Simulation summary

We ran PBEsol on MnPd3Ga2 (P4/mmm) and found that its DOS within ~0.4 eV of EF is 0.465 states/eV per atom, its DOS spin polarization near EF is -16.18 % and its maximum local spin moment is 3.890 μB.